compound	symmetry	method	computed electronic band gap E$_{g}$ with SOC included [eV]
CoSn$_{8}$	P$\bar{6}$2m, No. 189	r2SCAN	0.00
La3Y2Au3	Immm	r2SCAN	0.00
Ba$_{2}$Bi$_{5}$In$_{2}$	P4/mmm, No. 123	r2SCAN+rVV10	0.00
TaNi6Ga	P4/mmm	r2SCAN	0.00
BiPd$_{15}$Sn$_{4}$	P4/mmm, No. 123	r2SCAN	0.00
Ga$_{11}$La$_{6}$O$_{28}$Ta	C2, No. 5	HSE06	5.30
MgFeSb	P4/nmm	r2SCAN	0.00
Ir$_{5}$Ni$_{2}$Rh$_{2}$	C2/m, No. 12	r2SCAN	0.00
AgCs$_{4}$F$_{8}$Rb$_{3}$	C2/m, No. 12	HSE06	5.07
Li2V3WN6	C2/m	r2SCAN	0.00
Sr2Pd4Sn3	Cmce	r2SCAN	0.00
Rb4FeSbCl12	P4/mmm	HSE06	1.79
In$_{2}$MgSn$_{6}$	C2/m, No. 12	r2SCAN	0.00
ordered Hf$_{0.5}$Zr$_{0.5}$Si	P2$_{1}$/m, No. 11	HSE06	0.00
NiPtRhW	I$\bar{4}$m2, No. 119	r2SCAN	0.00
Cs$_{3}$Sn$_{4}$Zn	Pmmn, No. 59	r2SCAN	0.00